| crystal | symmetry | case | method | remark | result |
|---|---|---|---|---|---|
| vapor-phase conversion of NbF₅ and GeH₄ into NbHF₄ and GeH₃F by exchange of ligands | - | - | ωB97M-V//ωB97X-D3(BJ) | not checked against measurements; the saddle lies below the separated products | Δ‡H at 298 K (singlet PES, referenced to separated reactants) 99.4 kJ mol⁻¹ |
| hexagonal La2O3 | P-3m1 | Hf on La's site next to interstitial H, charge 0, on the O site with 4 La at 2.37 to 2.45 Å, atom: O with 1 Hf at 2.18 Å and 4 La at 2.67 to 2.79 Å, 2.2 Å from the defect | HSE06 ΔSCF on r²SCAN geometries | such values missed their lab check | O 1s core-level shift relative to the same site in the perfect crystal 0.48 eV; O 1s binding energy minus its site-averaged value in the defect-free lattice 0.21 eV |
| α-Al2O3 | R-3c | C on Al's site next to Ga on Al's site, charge 0, spin 1/2, about C1 symmetry, nucleus: O with 1 C at 1.39 Å and 3 Al at 1.97 to 2.18 Å, 1.39 Å from the atom with the most spin | DD-PBE0 on HSE06 geometries | this charge is never the stable one | a_iso(¹⁷O) -15.2 MHz; ¹⁷O dipolar hyperfine coupling T (A∥ = a_iso + 2T) -13.8 MHz; ¹⁷O C_Q -9.19 MHz; atomic spin population (Voronoi partitioning) 0.066 electrons |
| Mo interstitial in a-La₂Si₂O₇ | - | charge state +4, averaged over cells | r²SCAN | not checked against measurements; a learned potential made the glass; a saddle is unconfirmed; a lower path may be missing | migration barrier over 10 Å from the lowest-energy site 6.00 eV |
| Ge dangling bond back-bonded to two Ge and one O near the HfO₂/Ge(001) interface | - | 0.4 Å into the Ge from interface 2, the lower (001) face of Ge against HfO2, total charge 0, reaction: Ge-H + H′2 → Ge-H′ + HH′ | r²SCAN+rVV10 | one path at one site in one model; an end point may not be fully relaxed; more than one step, with one saddle converged; not checked against measurements | reverse energy barrier 0.61 eV |
| N2H4 adsorbed on fluorinated rutile SnO2(110), with 4.7 terminal F and 4.7 bridging F per nm² | - | coverage 0.78 per nm², intact | r²SCAN+rVV10 | - | q_ads (Bader, net) 0.37 e; shift in the local vacuum level above the surface upon adsorption -0.76 eV |
| bixbyite In2O3 | Ia-3 | Ga on In's site next to interstitial F, in its lowest form at each charge | r²SCAN | not checked against measurements | (1−/0) thermodynamic transition level above the valence band edge 0.51 eV; shift per unit pressure of the (0/-1) defect level measured from the valence band edge, E_T − E_V -7 meV/GPa; shift per unit pressure of the (0/-1) trap depth measured from the conduction band edge, E_C − E_T 41 meV/GPa |
| amorphous indium gallium oxide with an atomic In:Ga ratio of 2:1 | - | H atom (neighbours Ga at 1.58 Å (which has 3 O), In at 2.44 Å (5 O); nearest O at 2.70 and 2.74 Å) at an O vacancy holding one H (charge +1; as H on metal; the missing O was bonded to 1 In and 2 Ga; nearest metals Ga at 1.9 Å, Ga at 2.5 Å, In at 2.6 Å, In at 2.9 Å and Ga at 3.6 Å) | r²SCAN | such values missed their lab check, which had only other elements; a learned potential made the glass | C_Q(²H) 0.071 MHz; electric field gradient asymmetry parameter 0.17 |
| amorphous InGaZnO₄ generated with a cooling rate of 270 K/ps | - | Ga atom (bonded to 4 O; 3.42 Å from the defect) at an O vacancy with one H 2.1 Å away (charge -1; as H on metal; the missing O was bonded to 1 Ga and 3 Zn; the metals nearest to the vacant site are Ga at 1.7 Å, Zn at 1.8 Å, Zn at 2.0 Å, Zn at 2.6 Å and Zn at 2.7 Å) | r²SCAN | such values missed their lab check; a learned potential made the glass; it may ionize in a larger cell; metals trap two of the electrons, and in HSE06 such forms are almost never as stable as charge +1; includes a lasting rearrangement of the glass | NQCC C_Q for Ga-71 20.5 MHz; electric field gradient asymmetry parameter 0.54 |
| In-Ga-Zn oxide (amorphous, 3:2:1 metal atomic ratio) | - | In atom (bonded to 5 O at 2.06 to 2.21 Å), no defects, quench #6 | r²SCAN | such values missed their lab check, which had only other elements; a learned potential made the glass | ¹¹⁵In quadrupole coupling C_Q (eQV_zz/h) -225 MHz; electric field gradient asymmetry parameter 0.77 |
| diffusion of the pair of substitutional C and a vacancy on Si sites along the coincidence interface of tetragonal MoSi2(110) with Ta-terminated WC-type TaN(0001) | - | matched at 4:9 surface cells, rotated by 0.1°, TaN strained by 2.8% and 2.5% | r²SCAN | this method missed its lab check; an idealized interface; may be too low, as the bulk's cell is small | energy change on moving the defect from bulk MoSi₂ to the boundary (negative if energetically favourable) -3.44 eV |
| amorphous indium zinc oxide with an atomic In:Zn ratio of 1:3 | - | O atom (neighbours Zn at 1.96 Å (which has 4 O), Zn at 2.02 Å (3 O), Zn at 2.09 Å (4 O), In at 2.23 Å (6 O); 2.58 Å from the defect) at interstitial H (charge -1; as H on metal; nearest metals Zn at 1.6 Å, Zn at 1.7 Å, Zn at 2.7 Å, In at 2.9 Å and Zn at 3.2 Å) | r²SCAN | such values missed their lab check; a learned potential made the glass; usually not the lowest form at this charge; includes a lasting rearrangement of the glass | ¹⁷O quadrupole coupling C_Q (eQV_zz/h) 2.58 MHz; electric field gradient asymmetry parameter 0.54 |
| hexagonal osmium | P6₃/mmc, no. 194 | Pt in solid solution | r²SCAN | this method missed its lab check on differences between solutes | equilibrium activation energy for diffusion by the vacancy mechanism, relative to its most stable site 6.09 eV |
| orthorhombic nickel monosilicide | Pnma, no. 62 | vacancy-mediated Be diffusion, Si-substitutional, in a pair with V_Si, axes chosen so that c > a > b, rich limits at Δμ_i = 0 or zero vacancy formation energy, whichever is reached first, without other compounds | RPBE on r²SCAN geometries | the same calculation in r2SCAN missed its lab check; diffusion in real samples may be far faster | activation energy of diffusion with equilibrium vacancies, Ni-rich 1.53 eV; activation energy of diffusion with equilibrium vacancies, Si-rich 2.46 eV |
| monoclinic hafnium oxide | P2₁/c, no. 14 | Sn–S complex (SnHf–SO), most stable configuration of each charge state | HSE06 | its two charges lie on unlike sites or axes; not checked against measurements | defect level E(+2/0) − E_v, hydrostatic strain with ΔV/V₀ = -1.5% 1.819 eV; defect level E(+2/0) − E_v, hydrostatic strain with ΔV/V₀ = +1.5% 1.791 eV; defect level E(+2/0) − E_v, (001) biaxial strain of -2% 1.880 eV; defect level E(+2/0) − E_v, (001) biaxial strain of +2% 1.774 eV; CTL (+2/0) referenced to the valence band edge at -1% strain, uniaxial loading along [100] 1.822 eV; CTL (+2/0) referenced to the valence band edge at +1% strain, uniaxial loading along [100] 1.785 eV |
| reaction NiCp2(g) + 3 SiH2I2(g) → NiSi2(s) + CpH(g) + 5/2 C2H4(g) + SiI2(g) + 2 I2(g) | - | - | RPBE//rev-vdW-DF2 | this method missed its lab check, putting depositions too far uphill | Gibbs reaction energy at 200 °C, all gases at 1 bar each 0.06 eV; Gibbs reaction energy at 300 °C, all gases at 1 bar each -0.28 eV; Gibbs reaction energy at 400 °C, all gases at 1 bar each -0.62 eV |
| Si(100)-(2×1), with one OH and one H on each dimer, and every OH on the same side of the row | - | Mo atom (in C12H31MoN4; bonded to 4 N, and to O of the surface) of reacted Mo(NtBu)2(NMe2)2 (turned into C12H31MoN4 (with H from the slab, on O)), coverage 0.42 per nm² | r²SCAN on r²SCAN+rVV10 geometries | the surface is metastable, as it has a lower form; other products may be lower | ground-state Bader charge of Mo 2.33 e |
| amorphous In-Ga-Zn oxide (In:Ga:Zn = 2:1:3) | - | O atom (neighbours Ga at 1.92 Å (which has 5 O), In at 2.06 Å (5 O), In at 2.19 Å (5 O); 2.34 Å from the defect) at interstitial H (charge -1; as H on metal; nearest metals Zn at 1.6 Å, In at 1.9 Å, Zn at 2.4 Å, Zn at 2.5 Å and Ga at 2.9 Å) | r²SCAN | such values missed their lab check; a learned potential made the glass; usually not the lowest form at this charge | ¹⁷O quadrupole coupling C_Q (eQV_zz/h) 5.85 MHz; electric field gradient asymmetry parameter 0.37 |
| MoCl5 adsorbed on GaN(0001), with NH2 on three in four of the top Ga atoms and NH3 on the rest | - | coverage 0.95 per nm², intact | rev-vdW-DF2//r²SCAN+rVV10 | not checked against measurements; the gap nearly closes, so it's sensitive to the cell and method; the slab has an unscreened polarization field | adsorption energy E_ads (negative = exothermic) -0.53 eV |
| Ti2CN | I41/amd | Ga migration by the vacancy mechanism, an ordered alloy, on Ti's site, paired with a vacancy of Ti | RPBE on r²SCAN geometries | not checked against measurements; activation energies built on it missed their lab check | barrier to long-range 3D migration 3.81 eV; maximum saddle-point energy of the dopant-moving jumps, with the lowest dopant–vacancy pair as zero 1.25 eV |
| amorphous In-Zn oxide (In:Zn = 2:1) | - | Zn atom (bonded to 4 O; 3.53 Å from the defect) at an O vacancy holding one H (charge -1; as H on metal; the missing O was bonded to 3 In and 1 Zn; nearest metals In at 1.9 Å, In at 2.1 Å, In at 2.6 Å, Zn at 2.7 Å and In at 2.9 Å) | HSE06 on r²SCAN geometries | such values missed their lab check; a learned potential made the glass; it may ionize in a larger cell; metals trap two of the electrons, and in HSE06 such forms are almost never as stable as charge +1 | zinc-67 quadrupolar coupling C_Q 43.2 MHz |
| β-Si3N4(0001) with 6.0 NH2 and 6.0 NH per nm² | - | C atom (in C4H13N2Si; bonded to 3 H and C; one of 2 alike) of the adsorbed product of the step N-SiH2(NEt2)* + NH2 → N-SiH(NH2)(NEt2)* + H (earlier: SiH2(NEt2)2 binds at N-H and loses NEt2 as HNEt2), coverage 0.67 per nm² | HSE06 ΔSCF on r²SCAN+rVV10 geometries | not checked against measurements; the product may have lower forms | carbon 1s binding-energy shift relative to gas-phase SiH2[N(C2H5)2]2 C bonded to 3 H and C -0.96 eV |
| bare Al(111) | - | C atom (bonded to 3 H and N; one of 2 alike) of intact adsorbed SiH3(NMe2), coverage 0.91 per nm² | PBEsol ΔSCF on r²SCAN+rVV10 geometries | not checked against measurements; the hole is probably overscreened in this small cell | core-level C 1s binding-energy shift (relative to C bonded to 3 H and N in gaseous SiH3(NMe2), after adding the adsorbate-free surface's work function) -1.04 eV |
| gaseous NbF5(NHMe2) | - | name: (dimethylamine)pentafluoroniobium | G0W0@ωB97X-D3(BJ)//ωB97X-D3(BJ) | not checked against measurements | BE of occupied level 7 (levels counted from the highest, degeneracies grouped) 15.1 eV; BE of occupied level 8 (levels counted from the highest, degeneracies grouped) 15.3 eV; BE of occupied level 9 (levels counted from the highest, degeneracies grouped) 16.0 eV; BE of occupied level 10 (levels counted from the highest, degeneracies grouped) 16.1 eV; BE of occupied level 11 (levels counted from the highest, degeneracies grouped) 16.3 eV; BE of occupied level 12 (levels counted from the highest, degeneracies grouped) 16.7 eV |